DFT results

Sn3GeSi2N8 [C2] (-0.8% uniaxial strain along [010]) was studied in HSE06@PBE, where its calculated minimum vertical band gap equals 2.267 eV. Within B3LYP, Bi2 Te3 [No. 166] is found to have a calculated minimum vertical band gap of 0.924 eV. In experiments on it, the smallest direct gap is 0.18 eV. rhombohedral KNbO3 [No. 160] (+2% biaxial strain in the (0001) plane, other dimensions held) was studied in GW (G₀W₀@PBEsol), where its calculated minimum vertical band gap equals 5.403 eV. Within HSE06, ZrS2 [P42/nmc] is found to have a calculated minimum vertical band gap of 1.708 eV. Within GW (G₀W₀@PBE), ordered Ge0.5Sn0.5O2 [No. 65] is found to have a calculated minimum vertical band gap of 2.641 eV. Within PBE, ordered SrZr0.5Ti0.5O3 [No. 123] is found to have a calculated minimum vertical band gap of 2.083 eV. MoSeTe [P-6m2] was studied in GW (G₀W₀@PBEsol), where its calculated minimum vertical band gap equals 1.034 eV. Ba3B2P4 [P212121] was studied in PBE0@PBE, where its calculated minimum vertical band gap equals 2.903 eV. Within WC, Bi2 Ge2 S1 Te4 [No. 8] is found to have a calculated minimum vertical band gap of 0.247 eV. hexagonal La2O2S (+6.75% shear strain between [11-20] and [1-100]) was studied in LAK, where its calculated minimum vertical band gap equals 3.698 eV. Ag1 H2 K1 O2 [No. 6] was studied in GW (G₀W₀@PBE), where its calculated minimum vertical band gap equals 2.721 eV. Li2 Na2 O1 Se1 [No. 160] was studied in PBE, where its calculated minimum vertical band gap equals 1.697 eV.